Computed values

With ωB97M-V//ωB97X-D3(BJ), we obtain for the gas-phase dissociation HfCp(OMe)2 → Hf(OMe)2 + Cp (remark: not checked against measurements) a bond cleavage energy at 0 K of 4.08 eV.
With PBE0-D3(BJ)//ωB97X-D3(BJ), we obtain for the gas-phase dissociative ionization e⁻ + GaH3(NHMe2) → GaH3⁺ (as loosely held pieces) + HNMe2 + 2 e⁻ (remark: not checked against measurements) a thermochemical threshold at 0 K of 11.14 eV.
Calculations on Mo(CO)6 adsorbed on a full inhibitor layer of methanesulfonic acid (bound by MeSO3H → CH3SO3* + ½ H2; 5.9 per nm²) on bare Mo(110) (1.54 nm² cell) with rev-vdW-DF2//r2SCAN+rVV10 (remark: not checked against measurements) yield a molecular E_ads, negative for exothermic adsorption of -0.39 eV.
Calculations on an O atom (of a hydroxyl; neighbours Zn at 2.00 Å (which has 4 O), Zn at 2.01 Å (4 O), Zn at 2.06 Å (4 O); H at 0.998 Å; 1.0 Å from the defect) at interstitial H (charge -1; as a hydroxyl; nearest metals Zn at 2.4 Å, Zn at 2.4 Å, Zn at 2.5 Å, Zn at 2.5 Å and Ga at 2.6 Å) in a-InGaZnO₄ at a low density of 4.75 g/cm³ with LAK on r2SCAN geometries (remark: such values missed their lab check; a learned potential made the glass; it may ionize in a larger cell; metals trap two of the electrons, and in HSE06 such forms are almost never as stable as charge +1) yield an electric quadrupole coupling constant C_Q of the O-17 nucleus of -4.98 MHz and an EFG asymmetry parameter η of 0.57.